DFT results

- HfNbMnCo(110) surface (F-43m), 8.7-Å-thick slab: DFT (PBEsol) magnetic moment 0.10 Bohr magnetons per atom
- HfZrVSe6 (R3): r2SCAN+D3(BJ) magnetic moment 0.13 Bohr magnetons per atom
- TiPd2Zn3(110) surface (P4mm), 4.5-Å-thick slab: DFT-LDA magnetic moment 0.05 Bohr magnetons per atom
- MnGe(10-10) surface (P6/mmm), 7.2-Å-thick slab: HISS magnetic moment 1.91 Bohr magnetons per atom
- Pd4Cu3Ga2, (10-10) slab, thickness t ≈ 7 Å (ordered-cell indices), Mn substitution at the outermost Cu sites: hybrid DFT (HSE06) magnetic moment 0.54 Bohr magnetons per atom
- MnFeAl2(100) surface (I-4m2), 7.2-Å-thick slab: DFT-LDA magnetic moment 1.21 Bohr magnetons per atom
- Sc5CoAg4 (P4/mmm), (110) surface, 6.9 Å film: BEEF-vdW (remark: doubtful) magnetic moment 0.06 Bohr magnetons per atom
- TaFeTe2 (P3m1): DFT-LDA magnetic moment 0.10 Bohr magnetons per atom
- KNdS2 (R-3m): DFT (r2SCAN) magnetic moment 0.75 Bohr magnetons per atom
- FeCo4Ni8(110) surface (C2/m), 9.5-Å-thick slab: DFT-LDA magnetic moment 1.13 Bohr magnetons per atom
- LaY2IrO7 (Cmcm): HISS magnetic moment 0.18 Bohr magnetons per atom
- RuCo4Ag3 (P1): hybrid DFT (HSE06) magnetic moment 1.05 Bohr magnetons per atom
- RuCoNi (C2/m), (100) surface, 5.2 Å film: hybrid DFT (HSE06) magnetic moment 1.56 Bohr magnetons per atom
- melilite-type Be2Pr2GeO7: PBEsol+U+SOC (remark: not the ground state) magnetic moment 0.32 Bohr magnetons per atom
- Co5NiGa6(010) surface (Cmmm), 12.0-Å-thick slab: hybrid DFT (HSE06) magnetic moment 0.62 Bohr magnetons per atom
- MgVN2(11-20) surface (R-3m), 7.2-Å-thick slab: hybrid DFT (HSE06) magnetic moment 0.14 Bohr magnetons per atom
- CrPd2O6 (C2/m), sheet, 1 layer: r2SCAN+rVV10 magnetic moment 0.22 Bohr magnetons per atom
- Co3NiO8 (R-3m), free-standing 2D crystal, 2 layers thick: r2SCAN+rVV10 magnetic moment 0.25 Bohr magnetons per atom
- Nd2Fe2O3Se2 (I4/mmm): PBEsol+SOC magnetic moment 1.44 Bohr magnetons per atom
- ZrMnGe, (001) slab, thickness t ≈ 14 Å (ordered-cell indices), Hf substitution at the outermost Zr sites: SOGGA magnetic moment 0.00 Bohr magnetons per atom
- K2RuCl4Br2(101) surface (I4/mmm), 11.4-Å-thick slab: r2SCAN+D3(BJ)-ATM magnetic moment 0.22 Bohr magnetons per atom
- FeCo4Ge (C2/m), (110) surface, 12.6 Å film: hybrid DFT (HSE06) magnetic moment 1.72 Bohr magnetons per atom
- CoPt2Cu2(10-11) surface (R-3m), 6.9-Å-thick slab: DFT (r2SCAN) magnetic moment 0.54 Bohr magnetons per atom
- HfCrP(001) surface (Pnma), 7.5-Å-thick slab: DFT (r2SCAN) (remark: doubtful) magnetic moment 0.05 Bohr magnetons per atom
- Fe2Pt4Ni3 (C2/m): DFT (PBEsol) magnetic moment 1.01 Bohr magnetons per atom
- Mn3Al2B2(100) surface (Cmmm), 5.7-Å-thick slab: hybrid DFT (HSE06) (remark: doubtful: the cells may differ in a second way, such as a distortion that only some of them made, so their differences needn't come from the stated change) magnetic moment 1.08 Bohr magnetons per atom
- MgMnSi (P4/nmm): PBEsol+SOC magnetic moment 0.57 Bohr magnetons per atom
- HfNbMn2 (Fm-3m), (110) surface, 6.5 Å film: HISS magnetic moment 1.04 Bohr magnetons per atom
- Ca2Pd4InSn, (10-10) slab, approx. thickness 8 Å, Eu instead of the outermost Ca: DFT (r2SCAN) magnetic moment 0.91 Bohr magnetons per atom
- Fe5GaSn2 (Cmmm): BEEF-vdW magnetic moment 1.28 Bohr magnetons per atom
- CoNi (P-6m2): TASK magnetic moment 1.29 Bohr magnetons per atom; vs expt.: CoNi (Fm-3m): saturation moment per atom = 1.2 μB (extrapolated to 0 K and infinite field, magnetic induction)
- Ca2VO4, (010) slab, thickness t ≈ 14 Å (ordered-cell indices), Mg substitution at the outermost Ca sites: DFT (PBEsol) magnetic moment 0.14 Bohr magnetons per atom